## Cu2Pt(001) surface (I4_1/amd), 11.1 Å thin film
HSE results
remark: doubtful: it includes the strain energy of another functional's geometry
surface energy: 1.73 J/m²

## As2Li3Y(10-10) surface (P-3m1), 10.9 Å thin film
PET-MAD-S 1.6 (machine-learned potential) results
surface energy: 1.21 J/m²

## Ir2La2P3Pt2(100) surface (I-4m2), 4.1 Å thin film
HSE results
remark: doubtful: it includes the strain energy of another functional's geometry
surface energy: 1.58 J/m²

## Sb2SiZr6(10-10) surface (P-62m), 19.5 Å thin film
vdW-DF2 results
remark: doubtful: it includes the strain energy of another functional's geometry
surface energy: 1.19 J/m²

## Ba2Y2Bi2S (I4/mmm), (100) surface, 5.2 Å film
rev-vdW-DF2 results
remark: doubtful: it includes the strain energy of another functional's geometry
surface energy: 0.65 J/m²

## AsCaZn(010) surface (C2/m), 12.6 Å thin film
HISS results
remark: doubtful: it includes the strain energy of another functional's geometry
surface energy: 0.66 J/m²

## GeMoSi(100) surface (P4/nmm), 6.8 Å thin film
GGA-PBEsol results
surface energy: 2.25 J/m²

## Al5Co4Pd(101) surface (P4/mmm), 5.5 Å thin film
LDA+SOC results
remark: doubtful: it includes the strain energy of another functional's geometry
surface energy: 2.98 J/m²

## Hf2Ni4ZnIn (P-3m1), (10-10) surface, 10.8 Å film
HSE results
remark: doubtful: it includes the strain energy of another functional's geometry
surface energy: 2.16 J/m²

## BiIn3S6(010) surface (P2_1/m), 7.7 Å thin film
PET-OMat-S+D3(BJ) (machine-learned potential) results
surface energy: 0.57 J/m²

## MgPd2 (Pnma), (001) surface, 8.1 Å film
r²SCAN results
surface energy: 1.50 J/m²

## MoO2 (Fm-3m), (110) surface, 8.7 Å film
DFT-LDA results
remark: doubtful: it includes the strain energy of another functional's geometry
surface energy: 2.04 J/m²